Computed values

Crystal, Space group, Theory, Remark, Formation energy [eV per atom]
NaLu2NbO6, P21/c, WC, doubtful: it includes the strain energy of another functional's geometry, -3.19
Cd2PbSTe2, Imm2, r²SCAN, -, -0.50